First-principles data

Formula, Functional, Remark, Result
N_B in free-standing monolayer h-BN, rev-vdW-DF2, not checked against measurements, "E_f (q = 0) relative to N2 gas and α-B 6.39 eV; E_form of the neutral defect, B-rich 8.94 eV; E_form of the neutral defect, N-rich 3.84 eV"
O2 on P's site in free-standing monolayer phosphorene, rev-vdW-DF2, not checked against measurements, formation energy when neutral (from O2 gas and black P) -3.60 eV; formation energy when neutral (with P from the monolayer itself and the rest from the elements) -3.50 eV
OH on Se's site in free-standing monolayer 2H-MoSe2, r²SCAN+rVV10, not checked against measurements, "formation energy when neutral (from O2 gas, H2 gas and solid Se) -0.62 eV"
Nb on Mo's site beside N on S's site in free-standing monolayer 2H-MoS2, r²SCAN+rVV10, "a lower bound, as the guest's own compounds aren't counted; not checked against measurements", "formation energy in the neutral charge state (Mo-rich, bcc Nb and N2 gas as the Nb and N reservoirs) -0.30 eV; formation energy in the neutral charge state (S-rich, bcc Nb and N2 gas as the Nb and N reservoirs) -1.69 eV"
silver adatom on free-standing single-layer 1T-SnS2, HSE, depends on the cell's size; not checked against measurements, "E_form (neutral, fcc Ag reference) 1.18 eV"
Sb_Ga in free-standing monolayer GaS, HSE, not checked against measurements, neutral-defect formation energy with μ_Sb and μ_Ga from solid Sb and solid Ga 2.92 eV
substitutional OH at the Se site in a freestanding InSe monolayer, HSE, not checked against measurements, "formation energy when neutral (from O2 gas, H2 gas and solid Se) -0.33 eV"
an adatom of F on free-standing monolayer GeS (puckered), r²SCAN+rVV10, not checked against measurements, neutral defect formation energy referenced to F2 gas -2.38 eV